DFT results

| compound | symmetry | system | method | result |
|---|---|---|---|---|
| ZnSc4P4S | R3m | - | MACE-MPA-0 (machine-learned potential) | lowest optical phonon frequency at Γ (imaginary shown as negative) 19.54 cm-1 |
| RbHS | #63 | - | r2SCAN+D3(BJ)-ATM | lowest optical phonon frequency at Γ (imaginary shown as negative) 50.88 cm-1; direction-averaged optical dielectric constant 2.744; static refractive index n(0) averaged over directions 1.656 |
| AgIr2Sc3 | #123 | - | r2SCAN | lowest optical phonon frequency at Γ (imaginary shown as negative) 76.14 cm-1 |
| In3V4 | #191 | on the lattice of Ti4In3 | MACE-MPA-0 (machine-learned potential) | lowest optical phonon frequency at Γ (imaginary shown as negative) -40.44 cm-1 |